r2SCAN+rVV10 predicts that β-Si3N4(0001) (6.0 NH2/nm², 6.0 NH/nm²) after uptake of 1.3 HF/nm² (A = 1.50 nm² per surface cell) (remark: from a provisional projection) has an initial mean ICOHP of intact Si–N backbonds, surface Si later bonded to 1 added F of -8.21 eV and an ICOHP_avg,after of retained Si–N back bonds for surface Si coordinated by 1 added F of -8.55 eV.
r2SCAN+rVV10 gives GaN(0001) having three Ga–OH and one Ga–H2O per four top-layer Ga atoms, with 2.9 Ga–OH per nm² then converted to Ga–Cl (A = 1.05 nm² per surface cell) (remark: from a provisional projection; the polar slab has an unscreened field; the starting surface has a lower form) an initial mean ICOHP of intact Ga–N backbonds, surface Ga later bonded to 1 added Cl of -5.61 eV and an ICOHP_avg,after of retained Ga–N back bonds for surface Ga coordinated by 1 added Cl of -5.63 eV.
r2SCAN+rVV10 gives initially bare TiN(100), after adsorbing 11.2 O per nm² (0.71 nm² cell) (remark: a rebuilt layer, which a real surface needn't reach; from a provisional projection; the slab may be too thin) an average ICOHP of uncleaved titanium–nitrogen back bonds before the surface is modified (raised surface Ti with 4 added O attached) of -3.40 eV and a bond-averaged ICOHP after modification between a lifted surface Ti bound to 4 added O and the N neighbours to which it is still back-bonded of -5.93 eV.
r2SCAN+rVV10 gives AlN(10-10) from a bare start, with 2.2 N per nm² substituted, each by 3 Br (A = 0.93 nm² per surface cell) (remark: from a provisional projection) an initial mean ICOHP of intact Al–N backbonds, surface Al later bonded to 1 added Br of -6.08 eV and an ICOHP_avg,after of retained Al–N back bonds for surface Al coordinated by 1 added Br of -5.69 eV.
r2SCAN+rVV10 gives cubic TaN(100) + 20.8 O/nm² (adsorbed on the bare surface) (A = 0.77 nm² per surface cell) (remark: a rebuilt layer, which a real surface needn't reach; from a provisional projection; r2SCAN+rVV10's magnetism here may be an artefact; the slab may be too thin; the starting surface has a lower form) an average ICOHP of uncleaved tantalum–nitrogen back bonds before the surface is modified (raised surface Ta with 1 added O attached) of -3.29 eV and a bond-averaged ICOHP after modification between a lifted surface Ta bound to 1 added O and the N neighbours to which it is still back-bonded of -4.53 eV.